r2SCAN meta-GGA predicts that a neutral germanium self-interstitial in CGe2 [No. 141] (30-atom cell, C-rich) has a defect formation energy of 2.00 eV.

HSE06 hybrid DFT predicts that neutral selenium on the tellurium site (site 1 of 2) in Fr3SeTe [No. 143] (30-atom cell, from the pure elements) (remark: doubtful: it includes the strain energy of another functional's geometry) has a defect formation energy of 0.07 eV.

PET-MAD-S 1.6 (machine-learned potential) predicts that a neutral zirconium monovacancy (site 2 of 2) in AuC2SnZr4 [No. 187] (32-atom cell, from the pure elements) has a defect formation energy of 4.33 eV.

TM gives a neutral mercury monovacancy in HgNa2Se2 [No. 139] (25-atom cell, from the pure elements) (remark: doubtful: it includes the strain energy of another functional's geometry) a defect formation energy of 2.53 eV.

DFT (PBEsol) gives a neutral cobalt monovacancy in CoFe3 [No. 139] (32-atom cell, Fe-rich) a defect formation energy of 2.27 eV.

r2SCAN meta-GGA gives neutral indium on the tantalum site in InNi6Ta [No. 123] (32-atom cell, from the pure elements) a defect formation energy of 1.57 eV.

r2SCAN+SOC gives neutral antimony on the rhodium site (site 2 of 3) in Rh4SbSn3Sr2 [No. 115] (30-atom cell, from the pure elements) (remark: doubtful: it includes the strain energy of another functional's geometry) a defect formation energy of 1.32 eV.

HSE06+D3(BJ) gives a neutral selenium monovacancy (site 1 of 6) in Pt3Se6TaTe2 [No. 156] (36-atom cell, from the pure elements) (remark: doubtful: it includes the strain energy of another functional's geometry) a defect formation energy of 2.82 eV.

r2SCAN+SOC gives neutral niobium on the tantalum site (site 2 of 2) in C3Nb3Ta2V [No. 156] (36-atom cell, from the pure elements) a defect formation energy of 0.20 eV.

r2SCAN meta-GGA gives neutral nitrogen on the carbon site (site 2 of 3) in C4Hf8N3 [No. 12] (30-atom cell, from the pure elements) a defect formation energy of -1.59 eV.

r2SCAN+rVV10 gives a neutral H interstitial in MgMoFe4 [F-43m] (24-atom cell, from the pure elements) (remark: doubtful: it includes the strain energy of another functional's geometry) a defect formation energy of 0.15 eV.

HSE06 hybrid DFT gives neutral rhodium on the lanthanum site in B4Co2La2Rh3 [No. 69] (33-atom cell, from the pure elements) (remark: doubtful: it includes the strain energy of another functional's geometry) a defect formation energy of 1.50 eV.